DFT results

| crystal | space group | theory | formation energy [eV per atom] |
|---|---|---|---|
| Sn3Ni | P6_3/m, hexagonal | DFT (r2SCAN) | 0.06 |
| NiYSrTe3 | C2/m, monoclinic | r2SCAN+rVV10 | -1.33 |
| HfNi4Ga | F-43m | DFT (r2SCAN) | -0.42 |
| ZnIr3Ca3 | Cmcm, orthorhombic | DFT (r2SCAN) | -0.49 |